DFT results

According to r²SCAN molecular dynamics, the recoil ejection of H from the surface of Si(100)-(2×1):H surface (initially one H per dimer atom) with HCl added at a coverage of 5.1 nm⁻² (outward normal impulse on the hydrogen atom, bound to 1 surface silicon atom and recessed 1.55 Å from the highest atom, recoil energy 4.123 eV, one trajectory in a 1.18 nm² cell at 0 K) has a gain in potential energy (at 1.98 fs) of 0.75 eV, a gain in potential energy (at 4.31 fs) of 2.03 eV, a gain in potential energy (at 7.44 fs) of 3.01 eV, a gain in potential energy (at 12.57 fs) of 3.49 eV, a gain in potential energy (at 25.32 fs) of 3.79 eV and a gain in potential energy (at 62.42 fs) of 3.88 eV.